According to a mean-field microkinetic model on r2SCAN+rVV10//rev-vdW-DF2 (worse than guessing on published processes), thermal ALD of TaSi2 on Si-terminated TaSi2(10-12) from Ta(CH3)3Cl2, then Si2Cl6, then H2 (doses: 10 Pa for 2 s then 100 Pa for 10 s then 100 Pa for 10 s, with 5 s purges) (remark: this model missed its lab check; the model has no sink for the precursor's carbon, so any that stays limits growth; saturation is unsure, as dense layers rebuild the surface; no growth of TaSi2, with solid TaC favoured; that may be false, as this functional puts deposition too far uphill; not yet steady) has a net Si growth per cycle (200 °C) of -0.0057 atoms/nm², a net Ta growth per cycle (200 °C) of 0.0052 atoms/nm², a net Si growth per cycle (300 °C) of 0.021 atoms/nm² and a net Ta growth per cycle (300 °C) of 0.039 atoms/nm².